First-principles data

cuspidine (Ca4Si2O7F2); r2SCAN; root-mean-square displacement of Ca along one axis at 0 K: 0.048 Å; root-mean-square displacement of Si along one axis at 0 K: 0.042 Å; root-mean-square displacement of O along one axis at 0 K: 0.061 Å; root-mean-square displacement of F along one axis at 0 K: 0.061 Å
Zn2InPN4 (Pmn2_1); r2SCAN; root-mean-square displacement of Zn along one axis at 0 K: 0.040 Å; root-mean-square displacement of In along one axis at 0 K: 0.034 Å; root-mean-square displacement of P along one axis at 0 K: 0.037 Å; root-mean-square displacement of N along one axis at 0 K: 0.050 Å
V2O3F (Cmcm); r2SCAN+U; root-mean-square displacement of V along one axis at 0 K: 0.038 Å; root-mean-square displacement of O along one axis at 0 K: 0.055 Å; root-mean-square displacement of F along one axis at 0 K: 0.059 Å
Cu3InO6 (Cmmm); r2SCAN; root-mean-square displacement of Cu along one axis at 0 K: 0.036 Å; root-mean-square displacement of In along one axis at 0 K: 0.036 Å; root-mean-square displacement of O along one axis at 0 K: 0.053 Å